First-principles data

Task: estimate the PBEsol at r²SCAN's lattice result for C on O's site next to Si on Al's site in α-Al2O3 (space group R-3c) (charge +2, C1 symmetry).
Answer: C-O bond distance at the defect in the 80-site cell with one k-point 1.542 Å and average Si–O bond length (3 bonds of the defect Si, 80-site supercell, single k-point) 1.789 Å